Calculated properties

Crystal, Symmetry, System, Method, Remark, Result
"beryllium-doped HfO2 in the polar Pca2_1 phase, Be on 3.12% of cation sites with compensating V_O on 1.56% of O sites", -, "fully relaxed, one Hf31BeO63 SQS, uniform shift-across (SA) switching path through Pbcm, O passing through the cation planes", HSE06 on r2SCAN+rVV10 geometries, not checked against measurements, switching barrier 201.4 meV per formula unit
aqueous cleavage of the Si-O bond of Si(OSi(OH)3)(OH)2-OSi(OH)3 (a cluster model of SiO2) by HF with H3O⁺, -, "3 additional explicit water molecules, 1 M preassociated etchant, alternative associative pathway, not the lowest path found", r2SCAN-D4/SMD//B3LYP-D4, this method missed its lab check, Gibbs energy barrier at 25 °C (largest rise from the reactants or any minimum reached first) 50.2 kJ/mol
the reaction Ta(CH3)2(NH3)Cl2* → Ta(CH3)2Cl2* + NH3* on N-terminated ε-TaN(10-11), -, -, r2SCAN+rVV10//rev-vdW-DF2, "the same calculation in rev-vdW-DF2 missed its lab check; a stray imaginary mode, so a lower structure may lie near", activation barrier from the adsorbed reactant 0.93 eV
"slab model of the tetragonal ZrO2 (100) surface (P42/nmc, free-standing, 8 cation layers)", -, "surface cell repeated 1 by 2, nothing adsorbed, indexed using cell edges of 3.6, 3.6 and 5.2 Å", r2SCAN+rVV10, not checked against measurements; it may have no barrier to the lower form; only metastable, effective coordination number in cation layer 7 (counted from the face with the higher vacuum level) 6.5; effective coordination number in cation layer 8 (counted from the face with the higher vacuum level) 5.6
α-quartz SiO2, -, "complex formed by C at the O position and C at the O position, charge -1, spin 1/2, about C1 symmetry, nucleus: O with 2 Si at 1.59 to 1.63 Å, 3.66 Å from the atom with the most spin", HSE06 hybrid DFT, -, principal ¹⁷O hyperfine value (smallest in size) -21.8 MHz; principal ¹⁷O hyperfine value (middle in size) -22.0 MHz; principal ¹⁷O hyperfine value (largest in size) -26.9 MHz; core-polarization part of the isotropic ¹⁷O hyperfine coupling 0.74 MHz
InGaZnO4 in a low-density amorphous state at 4.75 g/cm³, -, "O atom (neighbours Zn at 1.84 Å (which has 3 O), Zn at 1.90 Å (4 O), In at 2.07 Å (6 O)), no defects, quench #3, broadening = 1 eV, energy calibrated to expt. ZnO peak", LAK with a full core hole on r2SCAN geometries, such values missed their lab check; a learned potential made the glass, onset of the O K-edge absorption (where the cross-section reaches 0.25 Mb) 531.52 eV; centroid of the O K-edge absorption (over 528 to 548 eV) 538.47 eV; peak energy of the O K-edge absorption (1st of 3 peaks) 533.2 eV; peak energy of the O K-edge absorption (2nd of 3 peaks) 537.8 eV; peak energy of the O K-edge absorption (3rd of 3 peaks) 541.5 eV
breakup of the free negative ion MoCl5(AsH3)⁻ into MoCl4(AsH3) and Cl⁻ fragments, -, -, ωB97M-V//ωB97X-D3(BJ), not checked against measurements; far from the other functionals, dissociation energy at 0 K 2.23 eV
alpha-Al2O3, -, "P at the Al position, uncharged", HSE06 hybrid DFT, -, on-site force constant of P (softest direction) 26.5 eV/Å²; on-site force constant of P (intermediate direction) 26.5 eV/Å²; on-site force constant of P (stiffest direction) 27.1 eV/Å²
V_Ga near the a-Al2O3/a-InGa3Zn2O8 interface, -, "depth in a-InGa3Zn2O8 = 2.2 Å, relative to interface 1", HSE06 hybrid DFT, one site in one model; includes a wider rearrangement of the stack; this method missed its lab check, transition level above valence band of amorphous InGa3Zn2O8 (+1/0) 1.07 eV; transition level above valence band of amorphous InGa3Zn2O8 (0/-1) 1.49 eV
cluster of 6 In atoms on the 2×1-reconstructed Si(100) surface with one H adsorbed on each dimer atom, -, -, r2SCAN+rVV10, "this method missed its lab check; reactions weren't searched for, so a lower one may exist", "energy of a form that breaks surface bonds, relative to the lowest intact form -0.08 eV"
bare W(110) surface, -, "(cyclopentadienyl)tris(dimethylamido)hafnium adsorbed on a full inhibitor layer of 1-hexyne (bound by BuCCH → C6H9* + ½ H2; 5.4 per nm²), less one molecule per cell,, simulation cell cross-section 1.48 nm²", r2SCAN+rVV10, not checked against measurements, molecular adsorption energy (negative if bound) -0.66 eV
reaction S(O)2(OH)(OOH) + GeH2(SiH3)2 → H2SO4 + GeH2(SiH3)(OSiH3) in aqueous solution, -, "solutes in molecular (undissociated) form, 1 M in pure water, implicit solvation only", ωB97M-V/C-PCM//B3LYP-D4, checked against only a few measurements, Gibbs energy of reaction at 25 °C -437.7 kJ/mol
cubic RuAl, "Pm-3m, No. 221", "(4 4 -1) facet, unreconstructed, vicinal to (110), second most stable step-edge termination (PBEsol, mid-range chemical potentials), lowest-coordinated atom 7-fold Ru, deficit of 0.5 Al atoms per period relative to bulk plus terraces", RPBE on rescaled PBEsol geometries, not checked against measurements, surface energy (chemical potentials midway between the pure elements' limits) 2.46 J/m2
molybdenum thermal ALD on the Mo(110) surface by alternating MoOF4 and Al(CH3)3 pulses, -, "doses: 10 Pa for 2 s then 100 Pa for 10 s, with 5 s purges", a mean-field microkinetic model on RPBE//rev-vdW-DF2 (worse than guessing on published processes), "this model missed its lab check; saturation is unsure, as dense layers rebuild the surface; no growth of Mo, with solid C favoured; that may be false, as this functional puts deposition too far uphill", net Mo growth per cycle (100 °C) 0.00 atoms/nm²; net Mo growth per cycle (200 °C) 0.00 atoms/nm²; net Mo growth per cycle (400 °C) 0.00 atoms/nm²
monoclinic HfO2, P21/c, "Al on Hf's site next to N on O's site, charge +3, spin 1/2, on the O site with 3 Hf at a mean 2.08 Å, about C1 symmetry, nucleus: Hf with 7 O at 2.05 to 2.29 Å, 3.21 Å from the atom with the most spin", PBEsol on HSE06 geometries, the isotropic part lacks core polarization, isotropic ¹⁷⁷Hf hyperfine coupling a 32.2 MHz; axial ¹⁷⁷Hf hyperfine coupling b (A∥ = a + 2b) 3.48 MHz
Al3Zr, I4/mmm, "interstitial F, D023 structure", RPBE + defect scattering theory, not checked against measurements, residual resistivity in the dilute limit (averaged over directions) 25.8 μΩ cm per at.%